| Crystal | Symmetry | Theory | K0 [GPa] | observed |
|---|---|---|---|---|
| TiNbC2 | P4/mmm | DFT (r2SCAN) | 290 | - |
| beta-Sn3N4 | P63/m | DFT-PBEsol | 114 | Sn3N4 (γ, spinel, Fd-3m): bulk modulus = 149 GPa (equation of state) |